Calculated properties

formula	symmetry	case	theory	remark	result
Ge3Si	No. 160	(11-20) plane strained biaxially by +2.4%	GGA-PBE	without LO-TO splitting	maximum zone-center phonon frequency (no LO-TO splitting) 368 cm-1
Zn6Sb3BrCl2	No. 157	-	PBE+D4	-	DOS within ~0.4 eV of E_F 0.165 states/eV per atom
BaTe3	No. 113	-	GGA-PBE	without LO-TO splitting	maximum zone-center phonon frequency (no LO-TO splitting) 149 cm-1
Sc2Ge2Te5	No. 164	-	rVV10	-	frequency of the lowest Γ-point optical mode (negative values denote imaginary frequencies) -28.01 cm-1
In3Al2GaSe6	-	two-dimensional crystal, both in-plane lattice constants changed by +0.75%	GGA-PBEsol	doubtful	electron affinity (EA) 4.4 eV
YNi2B2C	No. 139	ε_[001] = -2%, uniaxial	MACE-MPA-0 (machine-learned potential)	-	strain energy per atom 2.859 meV atom⁻¹; uniaxial stress (tension positive) -4.199 GPa
Cd2SSe	No. 166	-	PBE+D3(BJ)	doubtful	DOS within ~0.2 eV of E_F 0.105 states/eV per atom
ZrTiNb4N6	C2	-	r²SCAN	-	DOS within ~0.4 eV of E_F 0.358 states/eV per atom
rhombohedral CsGeCl3	R3m	+0.75% uniaxial strain along [1-100]	GGA-PBE	-	cell volume per atom 34 Å³ per atom
HfSSe	-	two-dimensional crystal	HSE	-	calculated bandgap energy 1.4 eV
HfNbTi2O8	No. 35	+3% [100]/[001] shear strain	GGA-PBEsol	-	largest single-site spin moment (m_max) 0.219 Bohr magnetons; strain energy per atom 3.653 meV atom⁻¹; shear stress σ_s 3.464 GPa
WGeO4	No. 13	-	r²SCAN	-	E − E(Pnna) 77.33 meV atom⁻¹